Calculated properties

* Pb3Al4O9 (Cmm2, No. 35): HSE theoretical min. direct gap 3.80 eV, theoretical band gap with SOC 3.34 eV, mass per unit volume 6.32 g/cc, energy above the convex hull of competing phases 79 meV per atom
* V14N15 (R-3m, No. 166): r²SCAN volume per atom 8.5 A^3/atom
* Cd2Zn3Se3S2 (P2_1, No. 4): r²SCAN bulk modulus 63 GPa
* IrPd4Cu9Ga2 (Cmmm, No. 65): r²SCAN mass per unit volume 10.70 g/cc, energy above the convex hull of competing phases 70 meV per atom, atomisation energy per atom 4.19 eV per atom, electronic DOS g(EF) 0.31 per eV per atom